Simulation summary

* PtCo3 [Imm2, orthorhombic]: DFT-LDA formation energy from the elements -0.01 eV/atom
* BaAuGa2 [Cmcm, orthorhombic]: r²SCAN formation energy from the elements -0.59 eV/atom
* SrSnS2 [R-3m, rhombohedral]: HSE (remark: doubtful: it includes the strain energy of another functional's geometry) formation energy from the elements -1.30 eV/atom
* CoNi2In [P4/mmm, tetragonal]: RPA@PBEsol (remark: doubtful: it includes the strain energy of another functional's geometry) formation energy from the elements 0.03 eV/atom
* Rb4KNaAs2 [P-6m2]: PET-OMAD-S (machine-learned potential) formation energy from the elements -0.30 eV/atom
* Rh7Sn [Fm-3m, cubic]: vdW-DF-cx (remark: doubtful: it includes the strain energy of another functional's geometry) formation energy from the elements -0.13 eV/atom
* MgIn2SeSTe2 [P1, triclinic], P1 order with 50% unlike pairs: MACE-MPA-0+D3(BJ) (machine-learned potential) formation energy from the elements -0.60 eV/atom
* Ta2AgCo3Ni2 [Cmmm, orthorhombic]: MACE-MPA-0 (machine-learned potential) formation energy from the elements -0.09 eV/atom
* ScAg5As [P4/mmm, tetragonal]: r²SCAN formation energy from the elements 0.03 eV/atom
* BeHgSnSe4 [I-4, tetragonal]: r²SCAN formation energy from the elements -0.49 eV/atom
* silicon monoselenide [F-43m, cubic]: r2SCAN+rVV10 formation energy from the elements 0.54 eV/atom
* Pd8InSn2 [C2/m]: r²SCAN formation energy from the elements -0.47 eV/atom
* Ti3Te2Se [R32, rhombohedral]: PET-OMat-S (machine-learned potential) formation energy from the elements -0.75 eV/atom
* Sr2Ni4GeP3 [Amm2, orthorhombic]: r²SCAN formation energy from the elements -0.79 eV/atom
* germane [I-43m, cubic]: r2SCAN+D3(BJ) formation energy from the elements 0.11 eV/atom
* PbZn4S3Se2 [Imm2]: r²SCAN formation energy from the elements -0.79 eV/atom
* CoCu2Sn4 [C2/m, monoclinic]: GGA-PBEsol formation energy from the elements -0.08 eV/atom
* CoAg2Cu [P4/mmm, tetragonal]: DFT-LDA (remark: doubtful: it includes the strain energy of another functional's geometry) formation energy from the elements 0.34 eV/atom
* dimolybdenum carbide [P-31m, trigonal]: SevenNet-l3i5 (machine-learned potential) formation energy from the elements -0.19 eV/atom; vs experiment: Mo2C (hexagonal, P63/mmc): formation enthalpy = -0.159 eV/atom
* GaNF [C2/m, monoclinic]: HSE (remark: doubtful: it includes the strain energy of another functional's geometry) formation energy from the elements -1.00 eV/atom
* CaCrO3 [Pm-3m]: RPA@r2SCAN (remark: not the ground state) formation energy from the elements -2.53 eV/atom
* GaBPAs [R3m]: GGA-PBEsol formation energy from the elements -0.11 eV/atom
* RuPt2Ni2Si5 [P4mm, tetragonal]: GGA-PBEsol formation energy from the elements -0.39 eV/atom
* Ta8N [P42/mnm, tetragonal]: r²SCAN formation energy from the elements -0.34 eV/atom
* Ti2Ru [P-3m1, trigonal]: r2SCAN+rVV10 formation energy from the elements -0.54 eV/atom
* Cd3HgZn6S10 [Pm, monoclinic]: BLYP (remark: doubtful: it includes the strain energy of another functional's geometry) formation energy from the elements -0.69 eV/atom
* Ta2W4C3N3 [P3m1, trigonal]: r2SCAN+D3(BJ)-ATM+SOC formation energy from the elements -0.48 eV/atom
* Ta2Mn3Al [Cmmm, orthorhombic]: RPA@PBEsol (remark: doubtful: it includes the strain energy of another functional's geometry) formation energy from the elements -0.24 eV/atom
* Cs2La2Bi2S [I4/mmm, tetragonal]: SOGGA (remark: doubtful: it includes the strain energy of another functional's geometry) formation energy from the elements -1.02 eV/atom
* C4H4Cl2 [P-1]: SevenNet-0 (machine-learned potential) (remark: doubtful: it includes the strain energy of another functional's geometry) formation energy from the elements -0.10 eV/atom
* K5HCl4 [R-3m, rhombohedral]: HSE formation energy from the elements -1.69 eV/atom
* HfZrS2Se2 [C2/m, monoclinic]: BEEF-vdW formation energy from the elements -1.48 eV/atom